amorphous SiO2 with 4.1 OH per nm², reaction O-H* + Al(iBu)3 → O-Al(iBu)2* + isobutane (Al(iBu)3 = triisobutylaluminium) at a full inhibitor layer of (dimethylamino)trimethylsilane (bound by SiMe3(NMe2) + H* → SiC3H9* + C2H7N; 2.8 per nm²), less one molecule per cell,, 1.45 nm² cell, gas at 10 Pa by transition-state theory on r²SCAN+rVV10 (remark: not checked against measurements; one patch of a glass that a learned potential made; the slab has a lower form; with estimated vibrations) => log10 of the desorption rate constant of the gaseous product in s⁻¹ at 250 °C 12.6, log10 of the reaction probability per surface collision at 250 °C -4.2